Computed values

| Compound | Space group | System | Functional | Remark | Result |
|---|---|---|---|---|---|
| iodine loss from adsorbed SiI3CH3 (SiI3CH3* → SiI2CH3* + I*) on the Si/Ti-terminated C54-TiSi2(131) slab with bulk axes a < b < c | - | - | harmonic transition-state theory on rev-vdW-DF2 | this method missed its lab check on barriers; it probably has a faster way to split; further bonds break past the saddle | log10 of the site-normalized backward rate constant in s⁻¹ at unit coverages, 300 °C 2.2; log10 of the reactive sticking coefficient at 300 °C 0.0 |
| alpha-quartz SiO2 | - | lithium-gallium pair (Li_i–Ga_Si), ground-state structure at each charge state q | HSE06 | not checked against measurements | (0/+) defect level above the top of the valence band 0.36 eV; pressure coefficient of the (+1/0) charge transition level with respect to the valence band edge 18 meV/GPa; d(E_C − E_T)/dp, +1/0 level 87 meV/GPa |
| aqueous reaction in which HCl breaks the Sn-O bond of the Sn(CH3)2(OH)-OSn(OH)2CH3 cluster (a model for a tin-oxo metal oxide resist) | - | explicit solvation by 3 extra waters, 1 molar etchant in preassociated form, bond from metal to entering group formed first | ωB97M-V/C-PCM//B3LYP-D4 | this method missed its lab check; no saddle was found, so a constrained structure stands in for it; includes the metal's uptake of water; the metal may hold too few waters; forms with a further bridge, which can be much lower, were left out | ΔG‡(TS2) with respect to the separated reactants for Sn–O bond scission at 25 °C -41.0 kJ/mol |
| In-for-As substitution near the interface of HfO2 with In-terminated InAs(001) | - | 8.2 Å into the InAs from interface 1, the upper cation-terminated (001) face of InAs against HfO2, site bonded to 4 In | TASK | one site in one model; the same calculation in HSE06 missed its lab check | Fermi level position above the InAs VBM where the stable charge state changes between +1 and 0 0.17 eV; Fermi level position above the InAs VBM where the stable charge state changes between 0 and -1 0.54 eV |
| zinc-blende SiC | - | copper-for-silicon substitution (CuSi), spin-polarized, total moment 2 μB at charge state +1 and 3 μB at charge state 0 | DD-r2SCAN | the spin is unsure; such barriers missed their lab check, and real ones can be far lower | Marcus barrier height for hole trapping at the defect with charge 0 0.01 eV |
| gaseous Mo(dmae) | - | name: (2-dimethylaminoethoxo)molybdenum | binary-encounter-Bethe (BEB) theory on G0W0 levels//ωB97X-D3(BJ) | not checked against measurements | Maxwell-averaged electron ionisation rate coefficient ⟨σv⟩ at T_e = 2 eV 2.5e-15 m³/s; Maxwell-averaged electron ionisation rate coefficient ⟨σv⟩ at T_e = 3 eV 1.1e-14 m³/s; Maxwell-averaged electron ionisation rate coefficient ⟨σv⟩ at T_e = 5 eV 4.8e-14 m³/s; Maxwell-averaged electron ionisation rate coefficient ⟨σv⟩ at T_e = 10 eV 1.9e-13 m³/s |
| baddeleyite (ZrO2) | - | titanium-fluorine pair (TiZr–FO), charge -1, spin 1, on the O site with 3 Zr at a mean 2.09 Å, about C1 symmetry, nucleus: O with 3 Zr at 2.12 to 2.20 Å and 1 Ti at 2.29 Å, 2.29 Å from the atom with the most spin | DD-PBE0 on HSE06 geometries | the sign means little, as η is near 1 | eQV_zz/h at the ¹⁷O nucleus -0.72 MHz |
| β-Ga2O3 | C2/m | Mg on Ga's site next to N on O's site, charge +3, spin 1/2, on the O site with 3 Ga at a mean 1.91 Å and the Ga site with 6 O at a mean 2.00 Å, about C1 symmetry, nucleus: O with 1 N at 1.34 Å, 1 Ga at 1.98 Å and 1 Mg at 2.17 Å, 1.34 Å from the atom with the most spin | HSE06 | - | isotropic part of the ¹⁷O hyperfine tensor -22.1 MHz; ¹⁷O dipolar hyperfine coupling T (A∥ = a_iso + 2T) -27.6 MHz; eQV_zz/h at the ¹⁷O nucleus -12.6 MHz; asymmetry parameter of the electric-field-gradient (EFG) tensor 0.79; net unpaired spin inside the atomic Voronoi polyhedron 0.146 electrons; spin-up minus spin-down s occupation in the atom's PAW sphere 0.003 electrons |
| stibnite Sb2S3 | Pnma | Ag on Sb's site, on the 4c site with 6 S neighbours at a mean 2.84 Å | r2SCAN+rVV10 | the spin is unsure | number of unpaired electrons per defect of charge -1 1; Ag local moment for q = -1 (PAW sphere) 0.18 Bohr magnetons |
| non-crystalline InGaZnO4 | - | O atom (of a hydroxyl; neighbours In at 2.21 Å (which has 6 O), In at 2.22 Å (6 O), Ga at 2.23 Å (5 O); H at 0.965 Å; 0.96 Å from the defect) at interstitial H (charge +1; as a hydroxyl; nearest metals Ga at 2.6 Å, In at 2.7 Å, In at 2.7 Å, Ga at 3.0 Å and Zn at 3.4 Å), spectrum broadened by 1 eV, photon energies calibrated using the experimental ZnO peak | LAK with a full core hole on r2SCAN geometries | such values missed their lab check; a learned potential made the glass; includes a lasting rearrangement of the glass | O K-edge onset energy (σ = 0.25 Mb) 533.06 eV; centre of gravity of the oxygen K-edge X-ray absorption spectrum over 528–548 eV 539.46 eV; O K-edge XAS peak position (1st of 3 peaks) 534.7 eV; O K-edge absorption peak energy (2nd of 3 peaks) 539.6 eV; O K-edge XAS peak energy E_peak (3rd of 3) 545.9 eV |
| AlTiN2 | I41/amd | C bound to the Ti vacancy, C coordinated by 1 N, one Al_Ti antisite, host N relaxed off their lattice sites | r²SCAN | rough, from a coarse k-mesh | Ω_rel 8.2 Å3 |
| KTaO3 crystallized in a perovskite lattice | - | monodomain epitaxial (111) film, misfit strain -2%, R-3m symmetry, a ≤ b ≤ c in pseudocubic notation, at 0 K and constant strain | PBEsol | the same calculation in r2SCAN+rVV10 missed its lab check; the soft mode is very sensitive to the pseudopotentials | isotropic average of the static dielectric tensor 137; out-of-plane static dielectric constant 176; static dielectric constant ε_0 in the a direction 137; total (electronic + ionic) dielectric constant along b 137; total (ionic + electronic) dielectric constant in the c direction 137 |